Computed values

Co2Hf3Si4 (space group C2/m)
functional: PET-OMat-S (machine-learned potential)
bulk modulus: 163 GPa

Sc2HfIr2 (space group P-3m1)
functional: PET-OMAD-S (machine-learned potential)
bulk modulus: 141 GPa

Ca2H3Br (space group P-3m1)
functional: DFT (PBEsol)
bulk modulus: 46 GPa

Cs2WOBr2Cl3 (space group Fmm2)
functional: PET-MAD-S 1.6 (machine-learned potential)
bulk modulus: 11 GPa

Ba2ZnAsSb (space group P21/m)
functional: SevenNet-0 (machine-learned potential)
bulk modulus: 27 GPa

CuGaSeTe (space group I212121)
functional: PET-OMat-S (machine-learned potential)
bulk modulus: 52 GPa

BaSrAg2AsSb (space group Imm2)
functional: MACE-MPA-0 (machine-learned potential)
bulk modulus: 40 GPa

ZrPtSi2 (space group Cmcm)
functional: DFT (PBEsol)
bulk modulus: 170 GPa

AuAg4 (space group R-3m)
functional: DFT (PBEsol)
bulk modulus: 131 GPa

NbVMn2 (space group P4/mmm)
functional: SevenNet-0 (machine-learned potential)
bulk modulus: 214 GPa

Sn2PtSe6 (space group P-31m)
functional: optB88-vdW
bulk modulus: 33 GPa

Mg7ZnSeTe7 (space group Pmm2)
functional: PET-OMat-S (machine-learned potential)
bulk modulus: 36 GPa

Mg2Y3ScPd6 (space group I4mm)
functional: DFT (PBEsol)
bulk modulus: 103 GPa

Ti3CuPt2 (space group P4/mmm)
functional: DFT (r2SCAN)
bulk modulus: 185 GPa

TaTiNb2Zn12 (space group I4/mmm)
functional: DFT (PBEsol)
bulk modulus: 136 GPa

Lu2Ge2O7 (space group C2/m)
functional: DFT (PBEsol)
bulk modulus: 137 GPa

CoMn2S4 (space group C2/m)
functional: PET-OMat-S (machine-learned potential)
remark: not the ground state
bulk modulus: 92 GPa

Cs2MgCdAs2 (space group P-4m2)
functional: PET-OMat-S (machine-learned potential)
bulk modulus: 18 GPa

MgY4Zn2Al (space group R-3m)
functional: PET-OMat-S (machine-learned potential)
bulk modulus: 51 GPa

Cu2Fe2Co2SnGe3 (space group Pmm2)
functional: PET-OMat-S (machine-learned potential)
bulk modulus: 132 GPa

Zn3TeS2 (space group Cmc21)
functional: PET-OMAD-S (machine-learned potential)
bulk modulus: 65 GPa

RuRh4 (space group C2/m)
functional: SevenNet-0 (machine-learned potential)
bulk modulus: 245 GPa

Cs2AgCuO4 (space group Amm2)
functional: DFT (PBEsol)
bulk modulus: 31 GPa

Pb3CdTe4 (space group Cmmm)
functional: DFT (r2SCAN)
bulk modulus: 44 GPa

copper aluminum ditelluride (CuAlTe2) (space group P3m1)
functional: PET-OMat-S (machine-learned potential)
bulk modulus: 46 GPa

Pt5Ge2 (space group C2/c)
functional: DFT (PBEsol)
bulk modulus: 194 GPa

Bi3Sb2Se (space group C2/m)
functional: DFT (PBEsol)
bulk modulus: 59 GPa

Ti6GaC (space group R-3)
functional: PET-OMat-S (machine-learned potential)
bulk modulus: 119 GPa

CaMg3Cu3 (space group P63/m)
functional: SevenNet-0 (machine-learned potential)
bulk modulus: 34 GPa

Cs4MgP2 (space group R-3m)
functional: hybrid DFT (HSE06)
bulk modulus: 12 GPa

fluorite-type PtSn2
functional: DFT (PBEsol)
bulk modulus: 109 GPa

Ag8In3 (space group C2/m)
functional: DFT (PBEsol)
bulk modulus: 102 GPa